Calculated properties

PET-MAD-S 1.6 (machine-learned potential) run on Al4 Mg1 Sr1 (P6/mmm), +2% uniaxial strain along [11-20], other dimensions held finished: strain energy per atom = 2.465 meV per atom, applied uniaxial stress (σ > 0 for tension) = 1.733 GPa
PBEsol run on Ca1 F4 Hg1 (P4/nmm), 2 + 2 superlattice finished: mean atomic volume = 13.8 Å3/atom